Simulation summary

Crystal  Space group  System  Theory  Remark  Effective mass of electrons [mₑ]
InAlO3  R3, rhombohedral  biaxial ε∥ = +0.75%, (0001) plane  LDA  -  0.28
ordered Sc0.5Al0.5N  R-3m, rhombohedral  uniaxially strained by +3% along [11-20], zero transverse strain  rSCAN  doubtful  0.39
ordered Cd0.5Zn0.5S  P-4m2, tetragonal  pressurized to 1.5 GPa  PBEsol  -  0.14
LaScO3  P21/m, monoclinic  -  PBEsol  -  0.74
Ga2InP3  P3m1, trigonal  -  PBEsol  -  0.09
ZnSnN2  P21/c, monoclinic  -  LAK  -  0.10
α-GaPO4  P3121  +2% biaxial strain in the (0001) plane, other dimensions held  PBE  -  0.52
ordered Mo0.5W0.5O3  P4/mmm, tetragonal  -  r²SCAN  doubtful  0.24
MnCdC2O6  R-3, rhombohedral  -  PBEsol  -  0.81
LaHfNO2  I212121, orthorhombic  -  r²SCAN  -  0.66
ordered In0.25Al0.75N  Cm, monoclinic  -  PBEsol  -  0.24
Ge2In2O5  P-3m1, trigonal  -  LDA  doubtful: the gap is so narrow that the bands may be inverted  0.15
ordered Hf0.75Zr0.25O2  P-4m2, tetragonal  biaxial ε∥ = -0.8%, (100) plane  BLYP  -  0.95
Ge2N2O  Cmc21  -  GLLB-SC  -  0.33
Cs4ZrSnI12  R-3m, rhombohedral  biaxial ε∥ = +1.5%, (11-20) plane  rev-vdW-DF2  -  0.47
TlI  -  sheet  PBEsol  -  0.23
MgIr2O4  Fd-3m, cubic  -  LDA  -  0.53
MgSn5O6  P4mm  -1.5% biaxial strain in the (001) plane  r2SCAN+rVV10  doubtful: the gap is so narrow that the bands may be inverted  0.37
Mg2AsI  R3m  -  r²SCAN  -  0.20
InGa2AlSe4  P3m1  +2% biaxial strain in the (0001) plane  PBE+D3(BJ)  doubtful  0.10
SiGe2N4  P21/m, monoclinic  applied [001]–[010] shear of +2.25%  PBE+D3  -  0.36
AlN  -  pressurized to 12 GPa  PBE+D3(BJ)  -  0.33
Na3InF6  Fm-3m, cubic  -  PBEsol  -  0.57
ordered Al0.5Ga0.5P0.75As0.25  Pm, monoclinic  -  PBEsol  doubtful  0.30
Sr2TiSnO6  P4/m, tetragonal  -  rev-vdW-DF2  -  0.43
ordered In0.5AlGa0.5Se3  -  sheet  optB88-vdW  -  0.39
ordered Sn0.5Ge0.5O  Cmc21, orthorhombic  -  rev-vdW-DF2  -  0.43
Mg2GeO2Se2  Cm, monoclinic  under uniaxial strain of -1.5% in the [010] direction  PBEsol  -  0.27
Be2LuN2Cl  P-6m2, hexagonal  -  mBJ  -  1.11
ordered W0.25Mo0.75S2  Pmm2, orthorhombic  (010)-plane biaxial strain: +2.4%, cell clamped out of plane  optB88-vdW  -  0.62
ordered Mg2Sn0.5Si0.5O4  P3m1, trigonal  uniaxially strained by +1.5% along [0001], zero transverse strain  revTPSS  -  0.40
ordered Cd0.25Zn0.75O  P-4m2, tetragonal  -  PBE  doubtful: the gap is so narrow that the bands may be inverted  0.06